* the transition state for diffusion of C into the Al-terminated NiAl(100) surface, 1.5 C atoms/nm², between its most stable site on the surface and that up to 2.15 Å deep: rev-vdW-DF2 (remark: the saddle leads to a state with a displaced host atom) maximum host-atom displacement Δr$_{max}$ 1.42 Å, elastic energy of the host crystal 1.18 eV
* ditantalum nitride (space group No. 162), bismuth impurity atoms dissolved, chemical-potential range limited by precipitation of the pure elements or by vacancies forming spontaneously, without other compounds as competing phases: PBEsol on r2SCAN geometries (remark: the same calculation in r2SCAN missed its lab check; this route is in doubt) activation energy for Ta-vacancy-mediated diffusion at equilibrium under Ta-rich conditions, referenced to the most stable site 5.61 eV, equilibrium activation energy for diffusion by the Ta vacancy mechanism, relative to its most stable site (N-rich limit) 4.03 eV
* the reaction H2O* → OH* + H* on Ru(0001) precovered with 2.9 PF3 per nm², 1.02 nm² cell: harmonic transition-state theory on RPBE//rev-vdW-DF2 (remark: any barrier to entering the layer is left out) log10 of the reactive sticking probability at 300 °C, assuming no blocking by the layer -9.1
* amorphous multicomponent oxide with In, Ga and Zn cations in a mole ratio of 1:3:2, Zn atom (bonded to 4 O; 3.50 Å from the defect) (the lower in coupling of 2 such) at an O vacancy with one H 3.8 Å away (charge -1; as H on metal; the missing O was bonded to 3 Ga; the metals nearest to the vacant site are Ga at 1.4 Å, In at 2.1 Å, Zn at 2.4 Å, Ga at 3.3 Å and Ga at 3.4 Å): r2SCAN meta-GGA (remark: such values missed their lab check; a learned potential made the glass; metals trap two of the electrons, and in HSE06 such forms are almost never as stable as charge +1) zinc-67 quadrupolar coupling C_Q 14.3 MHz, asymmetry parameter η of the electric field gradient tensor 0.63
* decomposition of SiHCH3* into SiCH3* and H* over Si/Ti-terminated TiSi2(131) in the C54 phase (lattice constants ordered a < b < c): rev-vdW-DF2 silicon-hydrogen distance in the activated complex (bond being broken) 2.17 Å, imaginary frequency of the transition state (magnitude, rigid slab) 582 cm^-1, Bader charge on the adsorbate in the transition state (net) -0.52 e, ZPVE correction to the forward barrier height -0.07 eV
* monolayer of MoS2, then modified (S replaced by 2 O: 2.9 per nm²), recoil ejection of SO from the surface, kick along the outward normal to the group SO as a whole, which has 2 S-O bonds to the surface and whose S lies 0.87 Å below the highest atom, 1.40 nm² cell at 0 K, one trajectory after a recoil of 2.449 eV, the departing fragment being the kicked atoms with any ligands that hung on them, less any that have broken away: r2SCAN molecular dynamics (remark: may be off, as the trajectory didn't conserve energy well) maximum backward pull on the departing fragment 2.18 eV/Å, rise of the departing fragment at the maximum attractive force 0.41 Å
* monoclinic HfO2 (space group P21/c), N on O's site next to a vacancy of O, on the O site with 4 Hf neighbours at a mean 2.20 Å and the O site with 4 Hf neighbours at a mean 2.20 Å, net spin 1 μB at charge 0 and 0 μB at charge -1, in a metastable form at charge 0: HSE06 hybrid DFT (remark: the host also self-traps holes; such energies were too low in their lab check) vertical transition energy for radiative hole capture, initial charge state -1 3.01 eV, E$_{opt}$ (vertical), hole photoionization to the valence band from charge 0 4.93 eV
* a-InGaZnO$_{4}$ (cooling rate 3 K/ps), Ga atom (bonded to 5 O; 3.16 Å from the defect) at an O vacancy with one H 3.4 Å away (charge -1; as H on metal; the missing O was bonded to 2 Ga and 2 Zn; the metals nearest to the vacant site are Zn at 1.3 Å, Zn at 1.6 Å, Ga at 2.3 Å, In at 2.8 Å and Ga at 3.2 Å): HSE06 on r2SCAN geometries (remark: such values missed their lab check; a learned potential made the glass; it may ionize in a larger cell; metals trap two of the electrons, and in HSE06 such forms are almost never as stable as charge +1) nuclear quadrupole coupling constant C_Q of ⁷¹Ga -10.5 MHz
* zinc-blende boron nitride, Y–vacancy defect pair (Y$_{B}$–V$_{B}$), in the lowest-energy configuration along its migration path: HSE06 hybrid DFT (remark: not checked against measurements) P$_{min}$ (q = -3, E$_{F}$ at VBM), lowest principal value of the elastic dipole tensor P$_{ij}$ (P > 0 for expansion) 25.1 eV, intermediate principal double-force moment of the defect (elastic dipole, positive = expansive), charge -3, Fermi level at the top of the valence band 57.9 eV, largest eigenvalue of the defect force-dipole tensor at charge -3, with the Fermi level at the valence band edge (positive when the defect expands the lattice) 69.6 eV
* wurtzite gallium nitride, In–Li defect pair (In$_{Ga}$–Li$_{Ga}$), charge 0, spin 1, about C1 symmetry, nucleus: Ga with 4 N at 1.92 to 1.94 Å, 1.94 Å from the atom with the most spin: HSE06 hybrid DFT (remark: the isotropic part lacks core polarization) smallest-magnitude principal value of the ⁶⁹Ga hyperfine tensor -51.4 MHz, middle principal value of A(⁶⁹Ga) by magnitude -53.3 MHz, gallium-69 hyperfine parameter along the principal axis of strongest coupling -54.2 MHz
* Mo(110)/w-Al$_{0.67}$Sc$_{0.33}$N(0001)/Mo(110) capacitor in short circuit, 8 cation planes thick, ordered alloy with zigzag chains of the rarer cation, bcc Mo strained to fit the film, abrupt single-domain model, polarized from bottom to top, with one N vacancy in the layer of cation plane 2 from the bottom, one per 83 Å², neutral cell: LDA on r2SCAN+rVV10 geometries (remark: not checked against measurements) uncorrected E$_{vac}$ relative to N$_{2}$ at 0 K 4.41 eV
* H/AlN(0001), reaction InCH3(g) + H* → InH(CH3)* (insertion in a surface bond) at a surface Al atom, fractional H surface coverage 0.75, slab supercell with 1.00 nm² surface area per side: r2SCAN+rVV10 (remark: not checked against measurements; a lower path may exist) energy barrier measured from the adsorbed state 1.70 eV, E$_{TS}$ relative to separated reactants -1.04 eV
* V_Si near the SiO$_{2}$/Si(111) interface, 4.9 Å into Si from interface 1, 4-fold Si-coordinated site: HSE06 hybrid DFT (remark: one site in one model; a nearby site is lower; a lower state of another sort isn't counted; this method missed its lab check) effective U for charge state +1 0.23 eV, effective U for charge state 0 0.84 eV
* PtAl2 (space group Fm-3m), Cu migration by the vacancy mechanism, on Al's site, paired with a vacancy of Al: r2SCAN meta-GGA Bader charge on Cu at the saddle point 0.11 e, magnetic moment of Cu at the transition state 0 μB, defect relaxation volume in the saddle-point configuration -6.2 Å^3, minimum Cu-Pt distance at the transition state 2.55 Å, minimum Cu-Al distance at the transition state 2.87 Å
* Al(C$_{2}$H$_{5}$)$_{3}$Br on the Al-terminated (110) surface of D0₂₃ ZrAl$_{3}$: r2SCAN+rVV10//rev-vdW-DF2 (remark: the same calculation in rev-vdW-DF2 missed its lab check) reaction energy to form it from solid aluminum and gaseous HBr, CH$_{4}$ and H$_{2}$ 2.01 eV
* Ta$_{4}$N$_{5}$ (space group No. 87), W at an interstitial site (W$_{i}$): PBEsol on r2SCAN geometries (remark: not checked against measurements) solution energy of W relative to bulk W 2.33 eV
* H$_{3}$PO$_{4}$-induced splitting of Al(OH)$_{2}$(H$_{2}$O)-PH$_{2}$ (AlP model cluster) at its Al–P bond under aqueous conditions, microsolvated by 3 extra waters, 1 mol/L etchant, direct reaction without forming an adduct, not the most favorable path found: ωB97M-V/C-PCM//B3LYP-D4 (remark: this method missed its lab check; the vibrations don't confirm a saddle; the metal has fewer neighbors than in many solids, so may react far more easily than its film; the metal may hold too few waters; ωB97M-V's barriers on metals are below measured ones) overall free-energy barrier ΔG‡ (25 °C, largest climb from the reactants or any earlier minimum) 30.2 kJ mol⁻¹
* Si(100)-(2×1), with one H on each dimer atom, etch step H2O2(g) → H2O (near the surface, with no covalent bond to it) + O (on the site's neighbour Si and a further Si), with the surface's Si-Si parted (the first reaction of H2O2 near the Si-Si back bond of (*Si)2(*SiH)SiH; biaxially strained by -2%), 1.14 nm² cell: HSE06-D3(BJ)//r2SCAN+rVV10 (remark: its k-points omit Γ, so the gap may be too wide) calculated gap between the highest occupied and lowest unoccupied levels of the thin slab before reaction, including surface states 2.11 eV, HOMO level of the slab before the etch step (E$_{vac}$ = 0) -5.29 eV, vacuum-referenced lowest unoccupied eigenvalue of the slab prior to the step -3.18 eV, calculated thin-slab energy gap at the reaction saddle point, taking surface states into account 0.92 eV
* decomposition of adsorbed CH$_{3}$CH to adsorbed CH$_{3}$ and adsorbed CH on Co/Si-terminated CoSi$_{2}$(110): harmonic transition-state theory on RPBE//rev-vdW-DF2 200 °C forward rate constant, log10(k/s⁻¹) -7.6, 300 °C forward rate constant, log10(k/s⁻¹) -4.0, 400 °C forward rate constant, log10(k/s⁻¹) -1.4, log10 k$_{b}$ (s⁻¹ per site, unit coverages) at 300 °C -2.4
* hydroxylated α-cristobalite SiO$_{2}$(101) (single silanols, 4.9 OH/nm²), band of the rock of CH3 bonded to Si (the highest in wavenumber of 3 such; 3 modes per cell) at the reacting site before the step O-SiMe3* + SiH(NMe2)3 → O-SiH(NMe2)2* + SiMe3(NMe2) (earlier: SiMe3(NMe2) binds at O-H and loses NMe2 as HNMe2), 1.6 nm² supercell: rev-vdW-DF2 (remark: not checked against measurements) I$_{IR}$ per cell (E ⊥ surface) 35 km/mol
* gaseous Mg(OH)(dmap), name: (1-dimethylamino-2-propoxo)(hydroxo)magnesium: B2GP-PLYP-D3(BJ)//ωB97X-D3(BJ) (remark: not checked against measurements; the ion is at best metastable; a dipole-bound anion wouldn't show in this basis) adiabatic electron affinity EA_ad -0.16 eV
* a-InZnO (In:Zn = 1:1), In atom (with a share of the trapped electrons; neighbours O at 2.07, 2.15, 2.31 and 2.58 Å; nearest metal In at 2.67 Å; 2.65 Å from the defect) at interstitial H (charge -1; as a hydroxyl; nearest metals In at 2.6 Å, Zn at 2.6 Å, In at 2.6 Å, In at 2.9 Å and Zn at 2.9 Å): LAK ΔSCF on r2SCAN geometries (remark: not checked against measurements; a learned potential made the glass; metals trap two of the electrons, and in HSE06 such forms are almost never as stable as charge +1; includes a lasting rearrangement of the glass; without the cell's charged background, about 0.2 eV higher per unit of positive charge) In 3d core-level binding energy shift relative to the In average in the defect-free film -0.03 eV
* clean Ta(110) single-crystal surface, ordered monolayer of the phosphonic acid C11H26NO3P (R-PO(OH)2 → RPO3H* + ½ H2, R = 11-aminoundecyl): BEEF-vdW on rev-vdW-DF2 geometries (remark: not checked against measurements; a small difference, which magnifies errors) grafting energy per additional molecule between grafting densities of 3.72 and 4.35 nm⁻² (negative = favourable) -4.1 eV, grafting energy per additional molecule between grafting densities of 4.35 and 5.21 nm⁻² (negative = favourable) -0.9 eV
* a-GaZnO (Ga:Zn = 1:1), Zn atom (neighbours O at 1.95, 1.96, 2.00 and 2.05 Å; nearest metal Zn at 3.04 Å), undefected host, quenched structure no. 5: HSE06 ΔSCF on r2SCAN geometries (remark: not checked against measurements; a learned potential made the glass) Zn 2p core-level binding energy shift relative to the Zn average in the defect-free film -0.12 eV